DFT results

At the r2SCAN+rVV10 level, an Si_Al–C_N complex at the 180° domain wall lying in the (10-10) plane of wurtzite AlN (the zigzag inversion boundary IDB*, charge 0, defect at (0.333, 0.667, 0) and (-0.333, 0.333, 0) of the non-polar parent's cell, one defect per 93 Å² of wall) shows a shortest Si bond length at the most stable site at the domain wall of 1.78 Å, a Si Bader charge at the energetically favored wall site of 3.10 e, a shortest C bond length at the most stable site at the domain wall of 1.78 Å, a C Bader charge at the energetically favored wall site of -3.05 e, a shortest Si bond length in the preferred domain of 1.78 Å and a Si Bader charge in the more stable domain of 3.08 e. At the r2SCAN+rVV10 level, Si(Hf) substitutional point defect at the 180° domain wall with (010) wall plane in FE orthorhombic Pca2_1 HfO2 (with the tetragonal pattern reversed and the polar layers in register, which is locally Pbca, charge 0, defect at (0, 0, 0) of the non-polar parent's cell, one defect per 53 Å² of wall) shows a shortest Si bond length at the most stable site at the domain wall of 1.68 Å, a Si Bader charge at the energetically favored wall site of 3.27 e, a shortest Si bond length in the preferred domain of 1.68 Å and a Si Bader charge in the more stable domain of 3.27 e. At the r2SCAN+rVV10 level, Si in place of Al at the 180° domain wall on (11-20) in wurtzite AlN (the armchair inversion boundary, charge +1, one defect per 107 Å² of wall) shows a shortest Si bond length at the most stable site at the domain wall of 1.76 Å, a Si Bader charge at the energetically favored wall site of 3.16 e, a shortest Si bond length in the preferred domain of 1.77 Å and a Si Bader charge in the more stable domain of 3.15 e. According to r2SCAN+rVV10, Si(Hf) substitutional point defect at the 180° domain wall with (010) wall plane in FE orthorhombic Pca2_1 Hf0.5Zr0.5O2 (with the tetragonal pattern reversed and the polar layers in register, which is locally Pbca, cations ordered in planes that alternate along c, charge 0, defect at (0, 0, 0) of the non-polar parent's cell, one defect per 53 Å² of wall) has a shortest Si bond length at the most stable site at the domain wall of 1.68 Å, a Si Bader charge at the energetically favored wall site of 3.27 e, a shortest Si bond length in the preferred domain of 1.68 Å and a Si Bader charge in the more stable domain of 3.27 e.